DFT results

B2PSb in R3m was studied in DD-r2SCANH, where its calculated smallest direct gap equals 1.708 eV.

PbS in Amm2 was studied in HSE06, where its calculated smallest direct gap equals 1.241 eV. In the lab, PbS (rocksalt, Fm-3m) shows a smallest direct gap of 0.41 eV (300 K).

Sc6SnTe10 in R-3m ((0001) plane strained biaxially by +3%, remaining dimensions unchanged) was studied in HSE06+D3, where its calculated smallest direct gap equals 1.413 eV and its mean in-plane stress, positive in tension equals 2.373 GPa.

CaCd3O4 in Cmmm was studied in mTASK, where its calculated smallest direct gap equals 1.443 eV.